hexagonal ZrBe$_5$ (space group P6/mmm) by LDA → atomic volume 9.9 Å³/atom
alpha-sodium aluminate by MACE-MPA-0 (machine-learned potential) → atomic volume 9.8 Å³/atom
rhombohedral KAcSe$_2$ (space group R$\bar{3}$m) by optB88-vdW → atomic volume 34.2 Å³/atom
trigonal NbTi$_4$S$_5$Se$_5$ (space group P3m1) by rVV10 → atomic volume 21.1 Å³/atom